First-principles data

* Mg₈Pt₂Bi₃ (Cmmm, #65), neutral Mg_Pt, supercell of 26 atoms: PBEsol density of states within about 0.4 eV of the Fermi level 0.352 states/eV per atom